compound	space group	case	theory	remark	energy of formation [eV per atom]
BaNi4Cu5Ge4	I4/mcm, tetragonal	-	PBE	-	-0.2
EuIr2As2	P3221, trigonal	-	PBE+U	-	-0.6
AgAu3O8	Amm2, orthorhombic	-	AM05	doubtful: it includes the strain energy of another functional's geometry	0.3
NbTaSTe3	P3m1, trigonal	-	LDA	doubtful: it includes the strain energy of another functional's geometry	-0.6
Hf2ZrGeO8	P-42m, tetragonal	-	SevenNet-0 (machine-learned potential)	-	-3.0
Nb3AsP2	Cm, monoclinic	ordering with Cm symmetry, 25% of pairs unlike	PET-MAD-S 1.6 (machine-learned potential)	-	-1.0
VTaNbO6	C2/m, monoclinic	-	PBEsol	-	-2.6
GaAlAsSb	R3m	-	PET-OMAD-S+D3(BJ) (machine-learned potential)	-	-0.2